## gadolinium-doped ZrO2, monoclinic P21/c polymorph, 12.5% cation-site substitution, 3.12% of O sites vacant as compensation, epitaxially strained to the (001) plane of the polar phase at +2% biaxial strain, in its own lowest-energy orientation, single Zr28Gd4O62 SQS
DFT-LDA results
remark: not checked against measurements; 4f levels left out
theoretical band gap (counting any defect levels): 3.51 eV

## bilayer of GaSe-type GaInSe2 (Se-In-Ga-Se from the bottom) on GaSe-type GaInSe2 (Se-Ga-In-Se from the bottom) in AbbA BaaB stacking, stacking written from the bottom layer up, anion sites capitalized
r2SCAN+rVV10 results
remark: not checked against measurements
theoretical band gap: 1.56 eV

## HfO2 in the tetragonal P42/nmc structure with Se substituted on 1.56% of the anion sites, σ = 0, Hf32O63Se supercell
HSE06 on r2SCAN+rVV10 geometries results
remark: not checked against measurements; the tetragonal cell is distorted, and is tetragonal only on average
theoretical band gap (counting any defect levels): 4.90 eV

## a parallel bilayer of Sb2Te3 in AbCaB AbCaB stacking, sites lettered from the bottom, anions in capitals
HSE06 on r2SCAN+rVV10 geometries results
remark: not checked against measurements
theoretical band gap: 0.82 eV

## (001)-stacked superlattice of perovskite-structured BaTiO3 and BaSnO3, period of 2 and 2 cation planes, no applied stress, space group 38, Amm2
DD-PBE0 on r2SCAN+rVV10 geometries results
remark: not checked against measurements
theoretical band gap: 3.60 eV

## t-phase ZrO2 (space group P42/nmc) with 3.12 cation% Mg and 3.12 cation% Mo, relaxed lattice parameters and positions (zero stress), one Zr30MgMoO64 SQS, no configurational averaging
HSE06 on r2SCAN+rVV10 geometries results
remark: not checked against measurements
theoretical band gap (counting any defect levels): 3.63 eV

## lithium- and aluminum-codoped wurtzite ZnO, with 16.7% and 16.7% of cation sites occupied, respectively, zero stress, single Zn32Li8Al8O48 SQS, lowest-energy unconstrained switching path found, 48 f.u. reversed
HSE06 on r2SCAN+rVV10 geometries results
theoretical band gap (at the transition state): 2.69 eV

## Zn-Si co-doped h-BN-like GaN (16.7% Zn, 16.7% Si of cation sites), constrained to be planar, epitaxially strained to the (0001) plane of the wurtzite phase at +2% biaxial strain, single Ga32Zn8Si8N48 SQS
HSE06 on r2SCAN+rVV10 geometries results
remark: this method missed its lab check
theoretical band gap (counting any defect levels): 2.71 eV

## rock-salt GaN co-doped with 16.7 at.% Mg and 8.33 at.% Ta (cation basis), relaxed lattice parameters and positions (zero stress), one Ga36Mg8Ta4N48 SQS, no configurational averaging
HSE06 on r2SCAN+rVV10 geometries results
remark: this method missed its lab check
theoretical band gap (counting any defect levels): 2.92 eV

## In-La codoped zincblende AlN with 12.5% and 12.5% of the cations replaced, respectively, relaxed lattice parameters and positions (zero stress), one Al36In6La6N48 SQS, no configurational averaging
HSE06 on r2SCAN+rVV10 geometries results
remark: this method missed its lab check
theoretical band gap (counting any defect levels): 3.14 eV

## magnesium- and titanium-codoped wurtzite GaN, with 8.33% and 8.33% of cation sites occupied, respectively, (0001) film with εxx = εyy = +2% in the film plane, one Ga40Mg4Ti4N48 SQS supercell, all dipoles reversed together via the layered hexagonal structure
HSE06 on r2SCAN+rVV10 geometries results
theoretical band gap (at the transition state): 2.75 eV

## perovskite NaTaO3, (110) film at -2% biaxial strain, space group Pnma
DD-PBE0 on r2SCAN+rVV10 geometries results
remark: not checked against measurements
theoretical band gap: 4.60 eV

## cubic (B1) ZnO with 8.33% Na on the cation sublattice and 4.17% compensating vacancies on the O sublattice, relaxed lattice parameters and positions (zero stress), one Zn44Na4O46 SQS, no configurational averaging
r²SCAN results
remark: the same calculation in HSE06 missed its lab check
theoretical band gap (counting any defect levels): 1.30 eV

## non-polar Pbcn phase of HfO2 with 12.5% of the cations replaced by Sc and 6.25% by Mo, relaxed lattice parameters and positions (zero stress), one Hf26Sc4Mo2O64 SQS, no configurational averaging
HSE06 on r2SCAN+rVV10 geometries results
remark: not checked against measurements
theoretical band gap (counting any defect levels): 3.49 eV

## antipolar orthorhombic (Pbca) ZrO2 with Ga on 12.5% of the cation sites and compensating vacancies on 3.12% of the O sites, clamped to the polar phase's (111) plane at -2% biaxial strain, in its own lowest orientation, one quasi-random Zr28Ga4O62 cell
DFT-LDA results
remark: not checked against measurements
theoretical band gap (counting any defect levels): 3.69 eV

## antipolar orthorhombic (Pbca) ZrO2 with La on 12.5% of the cation sites and compensating vacancies on 3.12% of the O sites, clamped to the polar phase's (111) plane at 0% biaxial strain, in its own lowest orientation, one quasi-random Zr28La4O62 cell
r2SCAN+rVV10 results
remark: not checked against measurements
theoretical band gap (counting any defect levels): 4.04 eV

## calcium- and tin-codoped wurtzite GaN, with 8.33% and 8.33% of cation sites occupied, respectively, relaxed lattice parameters and positions (zero stress), one Ga40Ca4Sn4N48 SQS, no configurational averaging
HSE06 on r2SCAN+rVV10 geometries results
remark: this method missed its lab check
theoretical band gap (counting any defect levels): 2.42 eV

## polar Pca2₁ HfO2 containing In on 6.25% of cation sites together with compensating O-site vacancies on 1.56% of O sites, film orientation (001), -2% biaxial strain, Hf30In2O63 simulation cell, one quasi-random structure
DFT-LDA results
remark: not checked against measurements
theoretical band gap (counting any defect levels): 3.44 eV

## tetragonal (P42/nmc) ZrO2 with Mg on 6.25% of the cation sites and compensating vacancies on 3.12% of the O sites, clamped to the polar phase's (111) plane at +2% biaxial strain, in its own lowest orientation, one quasi-random Zr30Mg2O62 cell
HSE06 on r2SCAN+rVV10 geometries results
remark: not checked against measurements; the tetragonal cell is distorted, and is tetragonal only on average
theoretical band gap (counting any defect levels): 5.45 eV

## cubic (zinc blende) Al0.67Sc0.33N with 8.33% cation substitution by Hf and 8.33% anion substitution by C, relaxed lattice parameters and positions (zero stress), one Al28Sc16Hf4C4N44 SQS, no configurational averaging
HSE06 on r2SCAN+rVV10 geometries results
remark: this method missed its lab check
theoretical band gap (counting any defect levels): 2.58 eV

## Lu-doped antipolar orthorhombic Pbca ZrO2 with 6.25% Lu on the cation sites and 1.56% charge-compensating O vacancies on the O sites, epitaxially strained to the (001) plane of the polar phase at +2% biaxial strain, in its own lowest-energy orientation, single Zr30Lu2O63 SQS
HSE06 on r2SCAN+rVV10 geometries results
remark: not checked against measurements
theoretical band gap (counting any defect levels): 4.96 eV

## Li-P codoped zincblende AlN with 8.33% and 8.33% of the cations replaced, respectively, relaxed lattice parameters and positions (zero stress), one Al40Li4P4N48 SQS, no configurational averaging
r²SCAN results
remark: the same calculation in HSE06 missed its lab check
theoretical band gap (counting any defect levels): 1.63 eV

## layered hexagonal (held flat) AlN with Mg on 16.7% of the cation sites and Hf on 16.7% of the cation sites, clamped to the wurtzite phase's (0001) plane at 0% biaxial strain, one quasi-random Al32Mg8Hf8N48 cell
HSE06 on r2SCAN+rVV10 geometries results
remark: this method missed its lab check
theoretical band gap (counting any defect levels): 1.93 eV

## 6-layer MoS2 multilayer stacked AbA BcB CaC AbA CaC BcB from the bottom up, stacking written from the bottom layer up, anion sites capitalized
HSE06 on r2SCAN+rVV10 geometries results
remark: not checked against measurements
theoretical band gap: 1.41 eV

## t-phase HfO2 (space group P42/nmc) with 12.5 cation% Al and 6.25 cation% W, relaxed lattice parameters and positions (zero stress), one Hf26Al4W2O64 SQS, no configurational averaging
HSE06 on r2SCAN+rVV10 geometries results
remark: not checked against measurements; the tetragonal cell is distorted, and is tetragonal only on average
theoretical band gap (counting any defect levels): 4.28 eV

## antipolar orthorhombic (Pbca) ZrO2 with Tb on 6.25% of the cation sites and compensating vacancies on 1.56% of the O sites, stress-free, one quasi-random Zr30Tb2O63 cell
HSE06 on r2SCAN+rVV10 geometries results
remark: not checked against measurements; 4f levels left out
theoretical band gap (counting any defect levels): 4.92 eV

## m-phase HfO2 (P21/c) containing barium at 3.12% and molybdenum at 3.12% of all cations, relaxed lattice parameters and positions (zero stress), one Hf30BaMoO64 SQS, no configurational averaging
r2SCAN+rVV10 results
remark: not checked against measurements
theoretical band gap (counting any defect levels): 1.57 eV

## polar orthorhombic (Pca21) HfO2 with Tb on 6.25% of the cation sites and compensating vacancies on 1.56% of the O sites, stress-free, one quasi-random Hf30Tb2O63 cell
DFT-LDA results
remark: not checked against measurements; 4f levels left out
theoretical band gap (counting any defect levels): 3.36 eV

## a 4-layer stack of GaSe in AbbA BaaB AbbA BaaB stacking, sites lettered from the bottom, anions in capitals
rev-vdW-DF2 results
remark: not checked against measurements
theoretical band gap: 1.05 eV

## polar Pca2₁ ZrO2 containing Nd on 6.25% of cation sites together with compensating O-site vacancies on 1.56% of O sites, film orientation (111), -2% biaxial strain, Zr30Nd2O63 simulation cell, one quasi-random structure
r2SCAN+rVV10 results
remark: not checked against measurements; 4f levels left out
theoretical band gap (counting any defect levels): 4.03 eV

## La,Si-codoped t-HfO2 (P42/nmc) with 12.5% La and 6.25% Si on the cation sublattice and 3.12% of O sites vacant for charge compensation, relaxed lattice parameters and positions (zero stress), one Hf26La4Si2O62 SQS, no configurational averaging
HSE results
remark: not checked against measurements; the tetragonal cell is distorted, and is tetragonal only on average
theoretical band gap (counting any defect levels): 5.88 eV

## antipolar orthorhombic (Pbca) HfO2 with Sr on 6.25% of the cation sites and Ta on 12.5% of the cation sites, stress-free, one quasi-random Hf26Ta4Sr2O64 cell
HSE06 on r2SCAN+rVV10 geometries results
remark: not checked against measurements
theoretical band gap (counting any defect levels): 4.56 eV